Calculated properties

1. H₂OSSe₂Y₂ in Pm, monoclinic: r²SCAN ε(0) 16
2. CaF₄Mg in I4₁/a, tetragonal: GGA-PBEsol ε(0) 20
3. RbKCa2Sb2 in P4mm: GGA-PBEsol ε(0) 13
4. O₆PbSSr in P312, trigonal: r²SCAN ε(0) 15
5. HfO₆Zr₂ in P3̄1m, trigonal: r²SCAN ε(0) 35
6. FrKF2 in R-3m: r²SCAN ε(0) 8
7. Bi₂Na₃SbTe₆ in C2/m, monoclinic: GGA-PBEsol (remark: doubtful: it relaxed to a cell whose proportions differ from the given one's by over 8%) ε(0) 42
8. Au₂CdGeS₂Se₂ in C2, monoclinic: r²SCAN ε(0) 8
9. Cl₂FrI in R3̄m, rhombohedral: r²SCAN ε(0) 7
10. K2TiTeO6 in Fm-3m: r2SCAN+D3(BJ) ε(0) 34
11. HfTiRuPtSb2 in Cc, +2.4% uniaxial strain along [010]: GGA-PBEsol (remark: doubtful) ε(0) 27
12. Lu3InO4F4 in P1: r²SCAN ε(0) 10
13. Cd₂S₄Si in I4̄2m, tetragonal, uniaxial [100] strain of +3%: GGA-PBEsol ε(0) 9
14. C₆Si₅Zr in R3, rhombohedral, fixed TiSi₅C₆ cell: GGA-PBEsol ε(0) 15
15. Ca₂LaNbO₆ in R3, rhombohedral, biaxial ε∥ = +2%, (0001) plane: GGA-PBEsol ε(0) 24; vs expt.: unstrained Ca(La0.5Nb0.5)O3 (alloy, perovskite, P21/c): static permittivity = 23 (ceramic, microwave frequency)
16. indium antimonate in C2/m, monoclinic: r²SCAN ε(0) 13
17. Cd₆O₈Ti in Fm3̄m, cubic: r²SCAN (remark: doubtful) ε(0) 19
18. KZrO3 in C2/m: r²SCAN ε(0) 12
19. Cd₂P₃SbSi₂ in C2, monoclinic: r²SCAN (remark: doubtful) ε(0) 13
20. Cl₆Cs₂NaRh in Fm3̄m, cubic: GGA-PBEsol (remark: doubtful) ε(0) 7
21. NaBaBO3 in C2/m: r2SCAN+D3(BJ) ε(0) 9
22. titanite-type CaGe₂O₅ in C2/c, monoclinic: r2SCAN+D3(BJ)-ATM ε(0) 11; vs expt.: CaGe2O5 (phase not stated): static permittivity = 10.9 (ceramic, at 10 GHz)
23. Cu₃LiTe₄Ti in P4̄3m, cubic, biaxial ε∥ = +3%, (111) plane: GGA-PBEsol ε(0) 11
24. AsBe₂P₃Si₂ in C2, monoclinic: GGA-PBEsol (remark: doubtful) ε(0) 11